{"formula": "YGa2ScN4", "sg": "Pmm2", "xc": "HSE", "median energy of optical excitations [eV]": 7.317}
{"formula": "SrInGaS4", "sg": "I222", "xc": "GGA-PBEsol", "median energy of optical excitations [eV]": 5.730, "ΔH_mix relative to SrIn2S4 (I422) and SrGa2S4 (I422) [meV atom⁻¹]": 2.833}
{"formula": "Si2PN", "sg": "P2/m", "xc": "MS-B86bl", "median energy of optical excitations [eV]": 4.590}
{"formula": "Ag3Sc2AlO6", "sg": "C2/m", "xc": "HISS", "median energy of optical excitations [eV]": 7.764}
{"formula": "MoSSe", "sg": "Pnnm", "xc": "TASK", "median energy of optical excitations [eV]": 4.336}
{"formula": "Cs2NiBrCl5", "sg": "I4mm", "case": "I-for-Cl substitution (site 1 of 2), doped with 20% iodine", "xc": "EV93", "median energy of optical excitations [eV]": 2.752}
{"formula": "MgTeO4", "sg": "F-43m", "xc": "SCAN0", "median energy of optical excitations [eV]": 12.19}
{"formula": "Ba2SiGeN4", "sg": "I-4", "xc": "TASK", "median energy of optical excitations [eV]": 8.555}
{"formula": "NaCl-type magnesium telluride", "xc": "GGA-PBEsol", "median energy of optical excitations [eV]": 4.200}
{"formula": "Mg4S3Te", "sg": "P-4m2", "xc": "r2SCAN50", "median energy of optical excitations [eV]": 9.520}
{"formula": "CdH2F4", "sg": "Fddd", "xc": "TPSSh", "median energy of optical excitations [eV]": 15.94}
{"formula": "MgBeGe2P4", "sg": "C2", "xc": "evGW@r2SCAN", "median energy of optical excitations [eV]": 5.332}
{"formula": "Mg2Hg3SSe4", "sg": "Cm", "xc": "M06-SX", "median energy of optical excitations [eV]": 5.292}
{"formula": "rock-salt cadmium sulfide", "sg": "Fm-3m", "xc": "r²SCAN", "median energy of optical excitations [eV]": 5.006}
{"formula": "Sr2Te3Se3", "sg": "Cm", "xc": "HSE", "median energy of optical excitations [eV]": 3.914, "ΔH_mix relative to SrTe3 (P-421m) and SrSe3 (P-421m) [meV atom⁻¹]": -37.38}
{"formula": "Te2SeSO8", "sg": "Cm", "xc": "TASK", "median energy of optical excitations [eV]": 7.897}
{"formula": "Ag2CdSnTeS2Se", "sg": "Cm", "xc": "r²SCAN", "median energy of optical excitations [eV]": 4.004, "ΔH_mix relative to Ag2CdSnS3Se (Cm) and Ag2CdSnTe3Se (Cm) [meV atom⁻¹]": 14.88}
{"formula": "SrGe2O5", "sg": "P-1", "xc": "DSH", "median energy of optical excitations [eV]": 13.39}
{"formula": "ZnSbI", "sg": "P2_1/m", "xc": "rev-vdW-DF2", "median energy of optical excitations [eV]": 3.631}
{"formula": "B4As3P", "sg": "P-43m", "xc": "HSE", "median energy of optical excitations [eV]": 6.856, "ΔH_mix relative to BP (F-43m) and BAs (F-43m) [meV atom⁻¹]": 11.70}
{"formula": "CsKAs2F8", "sg": "C2", "xc": "GGA-PBEsol", "median energy of optical excitations [eV]": 10.74, "ΔH_mix relative to CsAsF4 (C2) and KAsF4 (C2) [meV atom⁻¹]": 0.276}
{"formula": "CsTlCu2Ti2Se6", "sg": "Pm", "xc": "GGA-PBEsol", "median energy of optical excitations [eV]": 2.321, "ΔH_mix relative to TlCuTiSe3 (P21/m) and CsCuTiSe3 (P21/m) [meV atom⁻¹]": 8.974}
{"formula": "InAl2Ga2Sb5", "sg": "Imm2", "xc": "r2SCANh", "median energy of optical excitations [eV]": 4.039}
{"formula": "InGa3S6", "sg": "P1", "xc": "HSE", "median energy of optical excitations [eV]": 7.224}
{"formula": "Li5CuO4", "sg": "C2/m", "xc": "evGW@r2SCAN", "median energy of optical excitations [eV]": 9.153}
{"formula": "HfO2 (hafnium oxide)", "sg": "Pbcn", "xc": "HSE", "median energy of optical excitations [eV]": 10.92}
{"formula": "CaAl2O4 (monocalcium aluminate)", "sg": "P2_1/m", "xc": "GGA-PBEsol", "median energy of optical excitations [eV]": 11.38}
{"formula": "Rb2Tl4TaNbSe8", "sg": "P-42m", "xc": "HSE", "median energy of optical excitations [eV]": 5.191}
{"formula": "CdO (cadmium oxide)", "sg": "Fm-3m", "xc": "mBEEF", "median energy of optical excitations [eV]": 5.941}
{"formula": "KNaCdPbS4", "sg": "C2", "xc": "TASK", "median energy of optical excitations [eV]": 6.618}
{"formula": "NaLiTi2Ir2Sn2", "sg": "P-4m2", "xc": "SCAN+rVV10", "median energy of optical excitations [eV]": 3.254}
{"formula": "SnGe2C4Si", "sg": "I-4", "xc": "r²SCAN", "median energy of optical excitations [eV]": 6.648, "ΔH_mix relative to SnGe6Si (I-4) and SnC6Si (I-4) [meV atom⁻¹]": -218.0}